r²SCAN run on Au2NaCs2 in C2/c finished: N(E_F) with SOC = 0.37 per eV per atom
r²SCAN run on V3W3Al2 in Pmm2 finished: N(E_F) with SOC = 0.85 per eV per atom, SOC-corrected cohesive energy = 5.63 eV/atom